First-principles data

According to MS2, the (11-20) surface of BAlN2 (space group P3m1) (4.3 Å film) (remark: doubtful: it includes the strain energy of another functional's geometry) has a surface energy per unit area of 1.60 J m-2.
According to DFT (PBE), the monoclinic ordered W₀.₄Mo₀.₆ (100) surface (space group C2/m, no. 12) (10.5-Å-thick slab) (remark: doubtful: it includes the strain energy of another functional's geometry) has a surface energy per unit area of 3.29 J m-2.
At the DFT (PBEsol) level, the (10-10) surface of Ni2P (space group P-62m) (15.1 Å film) shows a surface energy per unit area of 1.46 J m-2.
At the DFT (PBEsol) level, the (010) surface of Bi2Sb2SeTe5 (space group Cm) (6.4 Å film) shows a surface energy per unit area of 0.44 J m-2.